| Crystal | Functional | Mean atomic volume [Å^3/atom] |
|---|---|---|
| K2NiF4-type Ba₂ZrS₄ | HSEsol | 27 |